Computed values

Formula & Space group & Theory & Remark & ΔE_mix vs. R3m CsGeI3 and R3m KGeI3 [meV atom⁻¹] \\
\hline
CsKGe2I6 & R3m & GGA-PBEsol & doubtful: the cell and its end members may not have kept one structure & 0.596 \\